Computed values

Formula & Space group & System & Method & Remark & Result \\
\hline
tetragonal Pt$_4$Ni$_3$Ga intermetallic & I4/mmm & (100) surface plane, 7.7 Å thick film & PET-OMat-S (machine-learned potential) & - & surface energy γ 1.89 J m⁻² \\
orthorhombic lanthanum iron germanide La$_2$FeGe$_4$ & Amm2 & (110) surface plane, 7.6 Å thick film & DFT (r2SCAN) & doubtful & surface energy γ 1.04 J m⁻² \\
tetragonal strontium ruthenium silicide SrRuSi$_3$ & I4mm & neutral Si-on-Ru antisite defect, 25-atom simulation cell, with respect to the elemental phases & AM05 & doubtful: it includes the strain energy of another functional's geometry & formation energy E$_f$ 0.76 eV \\
orthorhombic lanthanum iron copper silicide La$_3$Fe$_2$Cu$_2$Si$_4$ & Immm & neutral Cu-on-La antisite defect (15-fold site), periodic cell with 33 atoms & DFT (r2SCAN) & - & electronic DOS in a window of about ±0.4 eV centered on the Fermi energy 0.599 states/eV per atom \\
hexagonal ordered W$_{0.75}$Mo$_{0.25}$S$_2$ & P-6m2 & neutral S-on-Mo antisite defect, 48-atom simulation cell, with respect to the elemental phases & r2SCAN+D3(BJ) & - & formation energy E$_f$ 6.36 eV \\
tetragonal zirconium molybdenum germanide Zr$_2$MoGe$_2$ & P4/mbm & - & MACE-MPA-0 (machine-learned potential) & - & cell volume per atom 18.0 Å³ per atom \\
Mo6PtGa & Pm-3 & neutral Mo vacancy, 32-atom cell & DFT (r2SCAN) & - & average outward displacement of the defect's nearest neighbors -0.020 Å; maximum atomic displacement in the host lattice 0.152 Å \\
monoclinic CoCu$_5$Al$_4$ intermetallic & C2/m & neutral Co-on-Cu antisite defect (next to 5 Al, 2 Co and 4 Cu), 30-atom simulation cell, with respect to the elemental phases & WC & doubtful: it includes the strain energy of another functional's geometry & formation energy E$_f$ -0.15 eV \\
cubic tungsten ruthenium germanide WRuGe$_2$ & Fm-3m & (110) surface plane, 4.3 Å thick film & DFT (r2SCAN) & - & mean nearest-neighbor separation 2.588 Å; height difference between the highest and lowest nuclei in the film 2.835 Å; shortest interatomic distance 2.585 Å \\
tetragonal Ti$_3$Au$_4$Al intermetallic & I4/mmm & (100) surface plane, 6.6 Å thick film & PET-OMat-S (machine-learned potential) & - & surface energy γ 1.31 J m⁻² \\
LaYInGa intermetallic & - & (110)-oriented film, ~8 Å thick, outermost In replaced by Sn & HISS+SOC & - & theoretical band gap E$_g$ 0.00 eV \\
O1-NiO2 & P-3m1 & - & HLE16 & - & median photon energy of the optical transitions 2.252 eV \\
MgLaSi2 & I41/amd & - & hybrid DFT (HSE06) & doubtful: it includes the strain energy of another functional's geometry & enthalpy of formation -0.63 eV atom⁻¹ \\
cubic radium scandium platinum oxide Ra$_2$ScPtO$_6$ & Fm-3m & Ir atom occupying a Pt lattice site, 1 of 4 replaced & DFT-PBEsol & doubtful: the cells may be in different spin or electronic states, so their differences needn't come from the stated change & substitutional energy -1.57 eV \\
cubic radium scandium tungsten oxide Ra$_2$ScWO$_6$ & Fm-3m & neutral W-on-Sc antisite defect, 40-atom simulation cell, with respect to the elemental phases & r2SCAN+SOC & - & formation energy E$_f$ 6.05 eV \\
Au2Sb & P63/mmc & - & DFT-PBEsol & - & electronic DOS in a window of about ±0.2 eV centered on the Fermi energy 0.343 states/eV per atom \\